Crystal	Theory	Remark	Gibbs adsorption energy within the harmonic approximation at 200 °C and 10 Pa [eV]	Gibbs adsorption energy within the harmonic approximation at 300 °C and 10 Pa [eV]	Gibbs adsorption energy within the harmonic approximation at 400 °C and 10 Pa [eV]
SiI₄ adsorbed on the Si/Ti-terminated Ti₅Si₃(0001) surface	optB88-vdW//rev-vdW-DF2	the same calculation in rev-vdW-DF2 missed its lab check on binding energies; the program warned about an electronic state; some starts fell apart, so it may be short-lived	-1.07	-0.82	-0.56
Al(EtCp)Cl2 adsorbed on Al-terminated NiAl(100)	r²SCAN+rVV10//rev-vdW-DF2	the same calculation in rev-vdW-DF2 missed its lab check on binding energies; an adsorbate's ring lies on the surface, and has nearly left its metal	-2.14	-1.85	-1.56
HI adsorbed on Al/Cu-terminated θ-CuAl2(101)	optB88-vdW//rev-vdW-DF2	the same calculation in rev-vdW-DF2 missed its lab check on binding energies; some starts fell apart, so it may be short-lived	0.69	0.90	1.10
Al(N(CH3)2)2(EtCp) adsorbed on Al-terminated Ni2Al3(10-11)	RPBE//rev-vdW-DF2	the same calculation in rev-vdW-DF2 missed its lab check on binding energies; an adsorbate's ring lies on the surface, and has nearly left its metal	0.55	0.92	1.29